Simulation summary

1. Co₃Rh₅ (P4/mmm, tetragonal): r2SCAN largest atomic magnetic moment 2.29 μB, spontaneous magnetization 1.01 T, magnitude of the spin polarization at the Fermi level 29 %, energy gain of the FM state over the most stable alternative spin configuration 40 meV per magnetic atom
2. Li2MgSiSe4 (Pna21): DD-r²SCANH with spin-orbit coupling calculated band-gap energy 4.5 eV